Calculated properties

Calculations on a crystalline MoNi gate electrode on hafnium silicate with r2SCAN with HSE06 band edges (remark: a learned potential made the glass; doubtful) yield a Schottky barrier Φp of 4.209 eV.
With r2SCAN with hybrid band edges, we obtain for amorphous Ti0.9Al0.1O1.95 on GaN (remark: a learned potential made the glass) a valence band offset of GaN with respect to Ti0.9Al0.1O1.95 of 0.929 eV.
With r2SCAN with hybrid band edges, we obtain for the Nb0.5Si0.5O1.93N0.21–gallium nitride interface (remark: a learned potential made the glass) a valence band offset of GaN with respect to Nb0.5Si0.5O1.93N0.21 of 0.702 eV.
With r2SCAN with HSE06 band edges, we obtain for an In3Mo gate electrode on alumina (remark: a learned potential made the glass; doubtful) a Schottky barrier Φp of 4.426 eV.
Calculations on the Tm0.8Ti0.2O1.6–gallium nitride interface with r2SCAN with hybrid band edges (remark: a learned potential made the glass; 4f levels left out) yield a valence band offset of GaN with respect to Tm0.8Ti0.2O1.6 of 1.053 eV.
With r2SCAN with HSE06 band edges, we obtain for a Pt3Cu gate electrode on hafnium oxide (remark: a learned potential made the glass; doubtful) a Schottky barrier Φp of 2.972 eV.
With r2SCAN with HSE06 band edges, we obtain for a W3Zr gate electrode on hafnium oxide (remark: a learned potential made the glass; doubtful) a Schottky barrier Φp of 4.167 eV.
Calculations on a Mo3Zn gate electrode on silica with r2SCAN with HSE06 band edges (remark: a learned potential made the glass; doubtful) yield a Schottky barrier Φp of 5.319 eV.
Calculations on a Cr3Ir gate electrode on alumina with r2SCAN with HSE06 band edges (remark: a learned potential made the glass; doubtful) yield a Schottky barrier Φp of 4.021 eV.
With r2SCAN with hybrid band edges, we obtain for amorphous Nb0.7Hf0.3O2.35 on 4H-SiC (remark: a learned potential made the glass) a valence band offset of 4H-SiC with respect to Nb0.7Hf0.3O2.35 of 2.333 eV.
Calculations on the Ba0.2Zn0.8O–4H-SiC interface with r2SCAN with hybrid band edges (remark: a learned potential made the glass) yield a valence band offset of 4H-SiC with respect to Ba0.2Zn0.8O of 1.981 eV.
With r2SCAN with HSE06 band edges, we obtain for a Lu3Fe gate electrode on hafnium oxide (remark: a learned potential made the glass; doubtful) a Schottky barrier Φp of 4.623 eV.
Calculations on the Y0.7Ca0.3O1.35–gallium nitride interface with r2SCAN with hybrid band edges (remark: a learned potential made the glass) yield a valence band offset of GaN with respect to Y0.7Ca0.3O1.35 of 0.795 eV.
Calculations on the Ti0.7Al0.3O1.85–4H-SiC interface with r2SCAN with hybrid band edges (remark: a learned potential made the glass) yield a valence band offset of 4H-SiC with respect to Ti0.7Al0.3O1.85 of 2.36 eV.
With r2SCAN with HSE06 band edges, we obtain for a RuTi gate electrode on zirconia (remark: a learned potential made the glass; doubtful) a Schottky barrier Φp of 4.022 eV.
With r2SCAN with HSE06 band edges, we obtain for a crystalline thallium gate electrode on zirconia, interfacial oxygen 2 nm⁻² (remark: a learned potential made the glass; doubtful) a Schottky barrier Φp of 3.213 eV.
With r2SCAN+rVV10 with HSE06 band edges, we obtain for monolayer PbI2 on Rh(111) (remark: this method failed a lab check: a barrier's change between two contacts, against spectra) a Schottky barrier Φp of 2.415 eV.
Calculations on a crystalline yttrium gate electrode on hafnium silicate, interfacial oxygen 4.5 nm⁻² with r2SCAN with HSE06 band edges (remark: a learned potential made the glass; doubtful) yield a Schottky barrier Φp of 5.141 eV.
With r2SCAN with HSE06 band edges, we obtain for crystalline ZrN on amorphous Al2O3 (remark: a learned potential made the glass; doubtful) a Schottky barrier Φp of 5.237 eV.
Calculations on a largely disordered Tl3Sr gate electrode on alumina, interfacial oxygen 2 nm⁻² with r2SCAN with HSE06 band edges (remark: a learned potential made the glass; doubtful) yield a Schottky barrier Φp of 4.236 eV.
Calculations on single-layer bismuth selenide/tantalum carbide (100) with r2SCAN+rVV10 with HSE06 band edges (remark: the sheet didn't stay whole; this method failed a lab check: a barrier's change between two contacts, against spectra) yield a Schottky barrier Φp of 1.853 eV.
Calculations on a Cr3Nb gate electrode on silica with r2SCAN with HSE06 band edges (remark: a learned potential made the glass; doubtful) yield a Schottky barrier Φp of 5.282 eV.
With r2SCAN with HSE06 band edges, we obtain for a crystalline Mo3AlC4 gate electrode on alumina, interfacial oxygen 7 nm⁻² (remark: a learned potential made the glass; doubtful) a Schottky barrier Φp of 3.845 eV.
Calculations on amorphous Ti0.9Ba0.1O1.63N0.18 on 4H-SiC with r2SCAN with hybrid band edges (remark: a learned potential made the glass) yield a valence band offset of 4H-SiC with respect to Ti0.9Ba0.1O1.63N0.18 of 1.524 eV.